| compound | space group | case | expt. | theory | remark | low-frequency dielectric constant |
|---|---|---|---|---|---|---|
| orthorhombic Ga2AlBP4 | Amm2, orthorhombic | -3% strain applied along the [010] axis | - | r²SCAN | doubtful | 11 |
| rhombohedral KCaI3 | R-3, rhombohedral | - | - | GGA-PBEsol | - | 6 |
| tetragonal Sr2AlO3H | I4mm, tetragonal | 6 GPa | - | GGA-PBEsol | - | 11 |
| cubic LuNbO4 | F-43m, cubic | - | LuNbO4 (C2/c): static permittivity = 17.4 (ceramic, microwave frequency (GHz)) | r²SCAN | - | 4 |
| tetragonal AgGaGeSe4 | I-4, tetragonal | - | - | r²SCAN | - | 10 |
| Mg2Sn3O8 | C2/m | - | - | GGA-PBEsol | - | 10 |
| monoclinic SrCaAg4S4 | C2/m, monoclinic | - | - | GGA-PBEsol | doubtful | 16 |
| InTaO4 | C2/m | - | - | r²SCAN | - | 11 |
| BaSrCa2O2Te2 | P3m1 | +3.6% biaxial strain in the (0001) plane | - | r²SCAN+D4 | - | 18 |
| tetragonal NaAlTe2 | I4/mcm, tetragonal | - | - | r²SCAN | - | 16 |
| monoclinic Na2YBiTe4 | P2/m, monoclinic | - | - | GGA-PBEsol | - | 23 |
| rhombohedral Na2HfSO6 | R-3, rhombohedral | - | - | GGA-PBEsol | - | 25 |
| rhombohedral KYS2 | R-3m, rhombohedral | - | - | r²SCAN | - | 11 |
| Sr2Sb2O7 weberite | - | -1.6% equibiaxial strain in (001) | - | GGA-PBEsol | - | 15 |
| rhombohedral Ti3Si4C7 | R3m, rhombohedral | +1% equibiaxial strain in (10-10) | - | r²SCAN | - | 17 |
| hexagonal CaZnOS | P6_3mc, hexagonal | +1.5% strain applied along the [11-20] axis | - | GGA-PBEsol | - | 11 |